Relaxed structures from a DFT study of interstitial O near the interface of amorphous ZrO2 on amorphous Al2O3

They can include metastable forms and reference structures, such as a clean host or a free molecule. Learned potentials proposed many of the starting structures, and made any amorphous part.

A periodic cell (Al52O158Zr40), relaxed in r2SCAN:
250
Lattice="11 0 0 0 11 0 0 0 23.5601" pbc="T T T"
O 0.697 4.528 0.14
Al 3.338 7.136 0.052
Zr 0.028 6.586 0.15
Zr 4.614 2.26 0.434
Zr 1.112 9.48 0.37
O 9.585 3.119 0.507
O 3.755 5.409 0.541
O 2.294 0.173 0.568
O 7.083 7.252 0.556
Zr 8.116 1.801 0.784
O 10.08 8.317 1.018
Zr 8.033 8.936 0.988
Zr 4.48 9.999 1.044
O 1.62 7.572 1.312
O 4.369 7.772 1.429
O 8.584 10.966 1.438
O 7.419 4.99 1.61
O 0.822 1.964 1.654
O 6.316 9.821 1.731
Zr 5.346 5.809 1.911
O 4.348 1.072 2.002
O 4.984 3.684 2.044
O 10.2 5.898 2.122
Zr 10.985 3.832 2.163
O 0.727 9.841 2.384
O 6.957 1.641 2.611
O 3.297 9.879 2.691
Zr 2.054 0.617 2.753
Zr 10.613 8.087 3.039
O 1.603 4.358 3.071
O 8.502 8.948 3.085
Zr 2.942 7.948 3.255
Zr 8.286 5.381 3.399
O 3.914 6.161 3.392
O 6.634 6.729 3.407
Zr 7.465 10.793 3.407
Zr 5.175 2.405 3.618
O 9.486 3.644 3.594
O 1.215 7.089 3.979
O 3.265 1.642 4.093
O 9.051 0.807 4.231
O 6.94 3.992 4.258
O 9.37 6.997 4.414
O 6.056 9.64 4.444
O 0.952 0.799 4.455
Zr 2.645 5.016 4.62
O 4.383 3.919 4.772
Zr 7.443 7.994 4.887
O 10.887 9.018 4.961
Zr 8.327 2.566 5.06
O 3.424 8.476 5.141
O 6.452 1.565 5.249
Zr 10.394 10.888 5.536
O 1.748 3.448 5.645
O 8.457 9.74 5.641
O 7.484 6.052 5.776
Zr 2.324 1.474 5.957
Zr 10.94 7.201 6.044
Zr 5.789 4.809 6.057
Zr 4.768 9.551 6.133
O 1.616 5.95 6.215
O 4.138 0.519 6.291
O 10.008 2.026 6.349
O 10.183 5.25 6.322
O 4.168 6.023 6.428
O 6.492 8.404 6.667
O 7.678 3.526 6.771
O 1.294 10.925 6.758
Zr 0.727 4.192 7.245
O 4.818 3.394 7.34
Zr 5.767 1.566 7.5
O 1.097 8.135 7.488
Zr 8.459 5.333 7.554
Zr 7.812 9.793 7.583
O 9.922 10.53 7.579
Zr 2.914 6.96 7.7
O 9.36 7.394 7.682
O 7.785 0.913 7.777
O 1.591 2.41 7.936
O 5.825 10.471 7.885
O 3.769 8.818 7.987
O 6.398 5.375 8.055
Zr 9.54 1.73 8.323
Zr 0.765 9.959 8.446
O 9.984 3.824 8.46
O 1.53 5.505 8.626
O 4.075 1.152 8.856
Zr 5.107 4.339 9.201
O 6.249 2.611 9.34
O 4.078 6.192 9.418
O 10.981 0.814 9.515
O 8.422 9.4 9.493
Zr 4.375 10.193 9.528
O 8.546 5.669 9.608
O 2.242 10.561 9.719
Zr 2.348 1.85 9.767
O 3.143 3.764 9.934
Zr 9.484 7.571 9.858
O 0.072 8.854 10.096
O 5.78 8.608 10.159
O 9.032 2.335 10.376
O 2.277 7.436 10.5
O 5.993 0.097 10.599
Zr 9.589 4.276 10.631
Zr 1.974 5.4 10.602
O 0.617 3.723 10.795
O 10.689 6.177 11.001
Zr 4.421 7.456 11.06
Zr 7.321 9.699 11.209
Zr 5.758 2.014 11.252
O 5.496 4.129 11.355
O 3.658 9.302 11.393
Zr 10.301 0.91 11.483
O 3.85 1.579 11.451
O 8.334 7.81 11.481
O 1.441 1.488 11.649
Zr 1.533 9.034 11.646
O 8.414 0.287 12.1
O 3.427 5.816 12.245
O 5.967 6.71 12.312
O 10.93 10.227 12.39
Al 0.938 3.158 12.485
O 9.231 4.687 12.639
Al 5.271 5.165 12.82
Al 2.818 1.188 12.88
Al 10.497 6.205 12.861
O 0.969 7.457 12.915
O 10.526 2.224 13.018
O 6.549 1.866 13.075
O 0.94 4.941 13.127
Al 7.485 7.401 13.063
O 6.949 9.152 13.141
O 2.156 10.427 13.323
O 2.33 2.882 13.568
Al 2.367 6.556 13.647
O 4.236 0.571 13.845
Al 8.122 0.983 13.77
O 6.618 4.45 13.943
O 9.032 6.892 13.874
O 3.461 8.006 13.999
Al 8.359 4.237 14.169
Al 0.356 10.525 14.174
Al 3.539 9.919 14.418
Al 5.623 1.355 14.5
O 4.583 5.562 14.51
O 9.592 0.166 14.591
O 8.587 2.543 14.566
O 6.919 0.234 14.92
Al 1.645 4.053 14.879
O 6.676 7.379 14.884
Al 6.799 9.429 14.912
O 0.901 1.074 15.049
Al 10.302 2.045 15.042
Al 4.808 7.367 15.049
O 0.46 9.159 15.175
O 2.107 5.777 15.25
O 10.893 3.829 15.356
Al 5.571 4.398 15.402
O 5.048 9.329 15.362
O 5.309 2.631 15.709
O 8.473 5.084 15.833
Al 8.399 7.215 15.769
O 8.295 9.086 15.832
O 3.11 10.771 15.962
Al 2.181 1.266 16.243
O 2.413 3.112 16.192
O 10.079 6.957 16.4
Al 9.235 10.583 16.39
Al 10.329 5.121 16.563
Al 0.14 8.371 16.637
O 9.89 1.426 16.686
O 4.265 7.103 16.722
Al 2.402 6.208 17.006
O 5.88 4.865 17.084
Al 4.324 10.204 17.177
O 1.671 7.809 17.412
Al 5.608 2.26 17.494
Al 7.694 4.832 17.524
O 0.826 5.367 17.493
O 7.452 6.922 17.519
O 7.292 2.892 17.644
O 10.409 9.786 17.561
O 8.054 0.108 17.726
O 5.399 0.551 17.708
Al 8.65 1.786 17.792
Al 5.67 7.43 17.794
O 2.526 1.488 17.946
Al 2.523 3.332 17.985
O 5.582 9.16 17.953
O 9.572 4.44 18.093
O 3.227 5.074 18.142
O 2.999 10.013 18.412
O 4.461 3.069 18.643
Al 4.939 4.894 18.674
Al 6.763 10.335 18.671
Al 2.116 8.619 18.892
O 1.127 3.481 19.142
Al 0.168 5.014 19.183
O 7.597 5.138 19.312
O 5.329 6.562 19.275
Al 10.64 10.377 19.252
O 9.207 2.106 19.405
Al 7.994 7.008 19.382
Al 2.669 0.465 19.458
O 7.588 8.905 19.515
O 9.704 6.917 19.635
O 0.835 0.584 19.706
O 0.607 8.981 19.736
Al 8.778 3.873 19.812
O 6.674 0.416 20.235
O 1.102 6.231 20.152
O 3.005 7.921 20.211
Al 0.933 2.242 20.379
O 2.698 1.969 20.494
O 5.287 4.45 20.482
O 9.428 10.764 20.484
Al 3.922 3.194 20.604
Al 10.986 7.563 20.568
Al 8.23 1.273 20.685
O 10.226 4.297 20.748
O 3.729 10.626 20.764
O 7.774 3.028 21.044
Al 2.668 6.298 21.004
Al 5.744 6.123 21.128
O 7.246 7.06 21.107
Al 7.24 8.803 21.248
Al 5.261 0.291 21.433
O 2.93 4.517 21.359
Al 3.961 8.878 21.389
O 5.031 2.231 21.615
O 5.653 9.394 21.689
Al 6.336 3.491 21.839
O 4.336 6.958 21.926
O 0.397 2.413 22.09
Al 9.538 10.618 22.23
O 0.079 8.086 22.278
O 8.463 1 22.462
Al 10.319 3.878 22.538
O 6.418 5.114 22.549
O 8.379 9.31 22.525
O 1.955 6.372 22.676
O 9.394 5.534 22.962
O 0.043 10.955 23.044
Al 2.466 4.556 23.127
O 3.114 8.931 23.057
O 5.085 0.369 23.226
Al 1.236 1.549 23.479
O 6.551 2.741 23.514
O 2.729 2.786 23.455
Al 7.732 5.72 23.541

A periodic cell (Al104O317Zr80, charge +2), relaxed in HSE06:
501
Lattice="11 11 0 -11 11 0 0 0 23.5601" pbc="T T T"
O 0.7 4.496 0.116
O 0.709 15.519 0.148
Zr 0.005 6.52 0.203
Zr 0.007 17.548 0.21
Zr 1.121 9.475 0.294
Zr 4.617 13.222 0.43
Zr 1.088 20.464 0.376
O -1.406 3.047 0.521
O 3.856 5.36 0.519
O -4.04 7.185 0.49
O 6.97 7.187 0.549
O -8.706 11.131 0.541
O 2.306 11.146 0.512
Zr -6.391 13.228 0.45
O -1.403 14.077 0.527
O 3.836 16.374 0.518
Zr 8.093 12.748 0.796
Zr -2.908 12.808 0.789
O -1.166 8.107 1.024
Zr -3.081 8.841 1.018
Zr 7.944 8.861 1.046
Zr -6.598 9.987 1.042
Zr 4.425 10.001 1.073
O -1.094 19.17 1.062
O 1.318 7.658 1.438
O -2.524 10.921 1.359
O 8.502 10.887 1.392
O -6.691 7.733 1.452
O 4.301 7.722 1.481
O 1.368 18.617 1.465
O -3.579 4.958 1.589
O 0.863 12.941 1.643
O -3.577 15.946 1.588
O 0.834 1.901 1.651
O -4.784 9.756 1.757
O 6.227 9.769 1.787
Zr -5.62 5.737 1.923
Zr 5.389 5.733 1.942
O -6.687 12.021 2.009
O 4.297 12.018 1.987
O 4.992 14.614 2.023
Zr -0.054 3.751 2.138
O -0.821 5.697 2.076
O -6.014 14.629 2.067
O -0.814 16.747 2.118
O 0.566 9.977 2.214
Zr 0.013 14.786 2.179
O 0.591 20.92 2.32
O -4.062 12.631 2.581
O 6.928 12.576 2.568
O -7.819 9.81 2.658
O 3.171 9.799 2.695
Zr 2.014 11.582 2.743
Zr -8.967 11.585 2.755
Zr -0.341 8.2 2.907
O 1.624 4.259 2.984
Zr -0.344 19.117 3.01
O 8.44 8.931 3.111
O -2.519 8.982 3.08
O 1.613 15.304 3.114
Zr 3.009 7.864 3.314
Zr -3.591 10.771 3.311
Zr 2.963 18.864 3.263
Zr -2.661 5.348 3.367
O 3.934 6.072 3.412
O -4.302 6.697 3.354
Zr 7.418 10.748 3.429
Zr -2.647 16.322 3.355
O 3.937 17.083 3.385
O -4.318 17.649 3.411
O -1.493 3.583 3.611
Zr -5.82 13.336 3.627
Zr 5.187 13.335 3.596
O -1.492 14.548 3.581
O 1.227 7.077 3.914
O 1.217 18.093 4.003
O 3.3 12.535 4.111
O -7.743 12.635 4.102
O 9.053 11.712 4.181
O -3.988 14.947 4.231
O 6.966 14.924 4.189
O -1.518 6.989 4.297
O -2.034 11.654 4.285
O 0.956 11.753 4.45
O -1.596 17.949 4.363
Zr 2.684 4.78 4.511
O -4.828 9.647 4.488
O 6.05 9.568 4.481
O -9.999 11.697 4.485
Zr 2.722 15.913 4.632
O 4.45 14.852 4.728
O 0.016 9.061 4.789
O -6.534 14.872 4.765
Zr 7.486 7.927 4.884
Zr -3.459 7.959 4.854
O -0.1 19.98 4.936
Zr -2.632 13.489 5.045
Zr 8.336 13.49 5.011
O -7.461 8.391 5.089
O 3.49 8.3 5.223
O 6.49 12.451 5.151
O -4.559 12.574 5.234
Zr -0.614 10.812 5.541
Zr 10.393 10.833 5.504
O 1.705 3.35 5.64
O -3.379 5.987 5.657
Zr 0.184 7.176 5.739
O 8.483 9.651 5.651
O 1.836 14.36 5.678
O -2.354 9.464 5.781
O -3.459 17.013 5.805
Zr 2.354 12.392 5.934
O 1.793 5.872 6.046
Zr -8.638 12.391 5.979
Zr -5.045 15.669 6.019
Zr 5.909 15.749 5.96
Zr 0.012 18.112 5.96
Zr -6.149 9.441 6.138
Zr 4.823 9.476 6.169
O 1.68 16.872 6.159
O -0.986 1.901 6.264
O -6.807 11.408 6.273
O -0.964 12.907 6.294
O -0.72 16.167 6.303
O 4.153 11.435 6.38
O 4.215 16.881 6.441
O -0.686 5.47 6.484
O -4.48 8.281 6.603
O -3.223 3.543 6.657
O 4.36 5.859 6.675
O 6.522 8.341 6.666
O 1.343 10.816 6.716
O -3.242 14.501 6.711
O -9.682 10.899 6.819
O -6.103 14.254 7.247
O 4.975 14.284 7.2
Zr 0.779 4.17 7.26
O 1.054 8.074 7.343
Zr 0.797 15.105 7.255
Zr -5.185 12.375 7.446
O 1.173 19.066 7.378
Zr -2.481 5.324 7.545
Zr 2.978 6.909 7.548
Zr 5.805 12.447 7.499
Zr -2.399 16.282 7.547
Zr 7.849 9.702 7.576
O -0.981 10.428 7.601
O 9.954 10.437 7.572
Zr -3.077 9.493 7.665
O -3.164 11.746 7.678
O 7.824 11.812 7.677
Zr 2.952 17.874 7.652
O -1.545 18.293 7.671
O 1.719 2.396 7.938
O -4.521 5.356 7.936
O -7.166 8.705 7.939
O -5.102 10.302 7.913
O 5.859 10.361 7.932
O 1.637 13.273 7.936
O -2.085 7.503 7.958
O 3.759 8.759 7.967
O -4.475 16.253 8.097
Zr -1.38 1.593 8.239
O -0.984 3.707 8.336
Zr -1.421 12.546 8.275
Zr 0.887 9.906 8.374
O -0.926 14.709 8.433
Zr 0.757 20.792 8.409
O 1.639 5.518 8.498
O 1.612 16.452 8.543
O -6.941 11.945 8.848
Zr -5.876 15.297 8.992
Zr 5.191 15.27 9.015
O 4.251 12.116 9.064
O -4.839 13.47 9.215
O 6.342 13.511 9.212
O 4.165 17.084 9.434
O 0.114 0.731 9.486
O 8.43 9.251 9.471
Zr -6.579 10 9.507
Zr 4.386 10.064 9.537
O -2.342 5.546 9.613
O 3.906 6.202 9.553
O 2.324 10.604 9.632
O 0.017 11.645 9.556
O -2.317 16.579 9.571
O -2.398 9.437 9.681
O -8.742 10.353 9.745
Zr -8.726 12.524 9.703
O 3.314 14.661 9.719
Zr 2.312 12.803 9.819
Zr -1.472 18.434 9.902
O 3.11 3.612 9.978
Zr -1.628 7.419 9.982
O 0.123 19.686 10.039
O -1.945 2.132 10.146
O 1.563 7.807 10.115
O 0.306 8.513 10.106
O -1.99 13.16 10.135
O -5.122 8.502 10.178
O 5.841 8.52 10.162
O 2.35 18.392 10.318
O 0.651 3.867 10.504
Zr 1.85 5.516 10.524
Zr 2.23 16.321 10.474
O -5.06 10.986 10.622
Zr -1.327 15.056 10.613
Zr -1.407 4 10.651
O 0.943 14.694 10.653
O 5.863 10.93 10.791
Zr 5.588 12.899 11.006
O -5.384 15.111 11.018
Zr -6.468 7.279 11.103
Zr 4.682 7.257 11.128
Zr -5.364 12.899 11.075
O 5.624 15.063 11.055
O -0.303 17.039 11.093
O -0.293 6.165 11.151
Zr 7.39 9.65 11.189
Zr -3.664 9.664 11.25
O 3.632 9.041 11.295
O 2.959 3.972 11.372
O -7.259 9.121 11.427
O -7.239 12.438 11.385
Zr -0.709 0.915 11.495
Zr -0.779 11.872 11.471
O 3.695 12.679 11.504
O 1.392 1.497 11.647
O -2.586 7.827 11.649
O -2.478 18.858 11.589
Zr 1.623 19.932 11.565
O 1.311 12.422 11.788
O 8.31 11.337 11.9
Zr 1.632 8.92 11.968
O -2.734 11.368 11.986
O 2.947 6.567 12.071
O -2.694 15.449 12.126
Al 1.131 3.274 12.208
O -2.739 4.428 12.177
O -4.82 6.539 12.238
O 6.269 6.533 12.195
O -0.773 13.755 12.246
O 3.302 16.912 12.204
O -0.636 2.793 12.287
Al -4.466 4.799 12.302
O 0.012 10.101 12.335
Al -4.401 15.778 12.261
O 0.037 21.146 12.259
Al 0.928 14.184 12.388
Al -0.246 6.273 12.949
Al -8.211 12.21 12.89
O 6.469 13.078 12.855
O -4.522 13.154 12.906
Al -0.172 17.277 12.86
Al 2.756 12.258 12.953
O 1.177 18.464 13.006
O 0.908 4.889 13.122
O 7.02 9.086 13.131
Al -3.36 18.347 13.111
Al -3.475 7.341 13.17
O -4.019 9.112 13.204
O 0.725 15.789 13.235
O 0.955 7.558 13.295
O -8.847 10.484 13.39
O 2.137 10.478 13.474
Al 8.119 12.325 13.47
Al -2.866 12.382 13.522
O 2.213 2.821 13.598
O 2.221 13.896 13.597
O -1.899 6.276 13.713
O -1.843 17.316 13.68
O -6.719 11.647 13.825
O 4.245 11.664 13.845
O 9.858 11.758 13.793
Al 2.787 17.58 13.814
Al 2.678 6.644 13.865
O -1.142 11.792 13.856
O -4.347 15.65 14.028
O -4.393 4.579 14.061
O -7.412 8.186 14.128
Al -10.647 10.676 14.059
Al 0.307 10.719 14.128
Al -2.603 4.531 14.159
O 3.472 8.256 14.163
Al -2.559 15.583 14.152
O -2.356 2.797 14.415
Al -7.391 10.021 14.435
Al -5.367 12.573 14.388
Al 5.65 12.552 14.352
O 4.378 5.909 14.492
Al 3.634 10.062 14.509
O -2.329 13.853 14.451
O -3.959 11.511 14.707
O 7.036 11.459 14.668
O 4.393 16.856 14.684
Al 1.549 4.048 14.829
Al 6.882 9.688 14.795
O -4.218 7.294 14.921
O 6.799 7.316 14.872
Al -4.145 9.745 14.855
Al 1.525 15.099 14.872
Al -0.765 2.123 15.033
O 0.835 1.168 15.108
Al 4.912 7.572 15.126
O 0.859 12.2 15.139
Al -0.773 13.146 15.12
Al -6.078 7.533 15.197
O 1.973 5.798 15.295
Al 5.396 15.593 15.328
Al -5.606 15.674 15.251
O 1.959 16.84 15.266
O -0.182 3.873 15.402
O -5.807 9.5 15.44
O 5.215 9.475 15.353
O -0.208 9.666 15.438
O -0.19 20.63 15.372
O -5.792 13.879 15.511
O -0.168 14.849 15.517
O 5.234 13.772 15.587
O -2.794 9.192 15.849
O 8.231 9.18 15.811
O -2.586 5.182 15.977
O -7.951 10.777 15.951
O 3.117 10.846 16.018
O -2.569 16.226 15.966
Al -2.813 7.32 16.102
Al -2.793 18.316 16.069
O 2.358 3.174 16.191
Al -8.829 12.317 16.231
O 2.385 14.203 16.205
Al 2.188 12.366 16.267
O -1.044 7.082 16.385
O 9.609 12.232 16.45
O -1.024 18.094 16.389
Al 9.317 10.429 16.526
O -1.4 12.23 16.5
Al -0.787 5.17 16.607
Al -1.699 10.43 16.571
Al -0.77 16.207 16.634
Al 0.023 8.457 16.71
Al 0.053 19.469 16.68
O 4.336 7.316 16.775
O -6.672 7.369 16.857
Al 2.201 6.232 17.025
O -5.19 15.911 17.023
Al 2.241 17.258 17.007
O 5.835 15.867 17.072
Al -6.666 10.324 17.174
Al 4.281 10.358 17.309
Al -5.529 13.452 17.282
O 1.619 18.931 17.347
O 1.598 7.916 17.372
O -5.735 11.776 17.359
Al 5.495 13.395 17.372
Al -3.377 4.645 17.516
O -3.783 13.885 17.515
Al -3.399 15.701 17.497
O 0.655 5.512 17.57
O 5.324 11.715 17.639
O 7.233 13.839 17.56
O 0.694 16.529 17.573
O -3.652 18.134 17.643
O -3.654 7.148 17.681
Al -2.536 12.678 17.739
Al 8.515 12.659 17.73
O -0.681 9.697 17.844
O -3.006 10.995 17.814
O 8.008 10.984 17.775
O -0.646 20.721 17.799
Al 5.6 7.595 17.943
O -8.57 12.524 17.942
Al 2.495 3.363 17.979
Al -5.39 7.64 18.007
O 2.45 12.548 17.975
Al 2.507 14.401 17.997
O -1.461 4.335 18.098
O 3.133 5.177 18.097
O -1.45 15.401 18.126
O 3.161 16.192 18.095
O 5.479 9.314 18.166
O -5.468 9.371 18.195
O -8.027 10.071 18.411
O 2.899 10.078 18.453
O -6.637 14.166 18.546
Al 4.846 4.975 18.607
O 4.36 14.165 18.583
Al 4.868 15.979 18.631
Al 6.808 10.287 18.823
Al 2.07 8.65 18.921
Al -4.113 10.232 18.903
Al 2.11 19.664 18.887
O 1.117 3.548 19.142
Al 0.093 5.052 19.25
O 1.122 14.564 19.15
Al 0.099 16.066 19.246
O -1.874 2.013 19.317
O -3.409 5.1 19.261
O 5.274 6.579 19.316
O -1.911 13.06 19.31
O -3.433 16.131 19.25
O -5.699 6.581 19.353
Al -0.363 10.382 19.45
Al -3.005 17.983 19.425
Al -0.344 21.371 19.423
Al -3 6.933 19.451
Al -8.368 11.507 19.451
Al 2.605 11.525 19.498
O 7.61 8.873 19.616
O -1.268 6.806 19.671
O -3.343 8.833 19.677
O -1.28 17.857 19.676
Al -2.227 3.791 19.762
O -10.187 11.625 19.76
O 0.788 11.648 19.771
Al -2.24 14.839 19.767
O 0.646 19.976 19.846
O 0.616 8.979 19.88
O 2.985 7.917 20.211
O 3.001 18.915 20.192
O 1.079 6.211 20.259
O -4.354 11.419 20.27
O 6.656 11.404 20.274
O 1.071 17.22 20.26
Al 0.933 2.307 20.388
Al 0.917 13.336 20.402
O -5.73 15.429 20.423
O 5.286 15.419 20.436
O -8.305 13.014 20.46
O 2.675 13.021 20.503
Al -0.034 7.536 20.647
O 9.41 10.741 20.586
O -1.619 10.784 20.586
Al -7.088 14.227 20.601
Al 3.913 14.224 20.607
Al -0.024 18.559 20.641
O -0.794 4.189 20.74
Al 8.229 12.234 20.697
Al -2.79 12.279 20.697
O -7.314 10.648 20.781
O 3.684 10.65 20.787
O -0.798 15.207 20.752
O -3.242 14.023 21.014
O 7.773 13.983 21.009
Al 2.652 17.314 21.046
Al -5.27 6.051 21.135
Al 5.739 6.068 21.099
Al 2.655 6.305 21.059
O -3.757 18.003 21.127
O -3.746 6.961 21.161
Al 7.207 8.74 21.323
O 2.932 4.533 21.394
Al -3.801 8.695 21.37
Al -7.078 8.906 21.368
Al 3.931 8.902 21.37
Al -5.776 11.292 21.447
Al 5.234 11.281 21.449
O 2.939 15.545 21.382
O -5.999 13.227 21.612
O 5.003 13.216 21.612
O -5.381 9.371 21.664
O 5.619 9.376 21.654
Al 6.342 14.425 21.827
Al -4.676 14.452 21.828
O -6.651 6.942 21.904
O 4.356 6.938 21.896
O 0.412 2.386 22.105
O 0.408 13.416 22.12
Al -1.56 10.632 22.343
Al 9.465 10.59 22.339
O 0.066 8.045 22.351
O 0.061 19.064 22.354
O -4.604 5.033 22.534
O -2.596 12.035 22.48
O 8.42 11.991 22.482
O -4.589 16.069 22.51
Al -0.691 3.832 22.553
O -2.688 9.292 22.594
O 8.315 9.269 22.593
Al -0.69 14.857 22.572
O 2.012 6.392 22.79
O 1.997 17.398 22.77
O -1.622 5.473 22.944
O 0.008 10.923 23.04
O -1.617 16.502 22.966
O -7.878 8.89 23.066
O 3.147 8.885 23.073
O 0.005 21.917 23.081
Al 2.487 4.542 23.163
O -5.943 11.345 23.234
O 5.074 11.327 23.236
Al 2.486 15.556 23.153
Al 1.241 1.519 23.482
O 2.744 2.768 23.475
Al -3.29 5.673 23.51
Al 3.526 7.08 23.537
Al 1.264 12.55 23.476
O -4.473 13.718 23.508
O 6.548 13.677 23.498
O 2.753 13.784 23.456
Al -3.293 16.692 23.517
Al 3.499 18.09 23.535
